We ran GGA-PBEsol on a (11-20) slab of hexagonal CaPtGa intermetallic (#187) (10.7 Å thick film) and found that its specific surface energy is 1.2 J/m².
We ran PET-OMat-S (machine-learned potential) on the (010) surface of Ag5SnSe6 (C2/m) (11.6 Å film) and found that its specific surface energy is 0.4 J/m².
When a (10-10) slab of hexagonal barium monoxide (BaO) (#194) (7.8 Å thick film) is calculated with vdW-DF2 (remark: doubtful: it includes the strain energy of another functional's geometry), the specific surface energy is 0.5 J/m².
When a (001) slab of tetragonal YNi4P2 (yttrium nickel phosphide) (#136) (5.3 Å thick film) is calculated with r²SCAN, the specific surface energy is 1.9 J/m².
We ran r2SCAN+D3(BJ)-ATM on a (100) slab of tetragonal RbK2PtO4 (rubidium potassium platinum oxide) (#119) (6.3 Å thick film) (remark: doubtful: it includes the strain energy of another functional's geometry) and found that its specific surface energy is 0.6 J/m².
When a (11-20) slab of rhombohedral Ir2PdNi intermetallic (#166) (8.1 Å thick film) is calculated with vdW-DF-cx (remark: doubtful: it includes the strain energy of another functional's geometry), the specific surface energy is 3.2 J/m².
We ran GGA-PBEsol on a (110) slab of orthorhombic cobalt monoboride (CoB) (#62) (5.2 Å thick film) and found that its specific surface energy is 3.2 J/m².
When the trigonal NiP2Si(11-20) surface (#156) (3.4 Å thick film) is calculated with GGA-PBEsol, the specific surface energy is 1.0 J/m².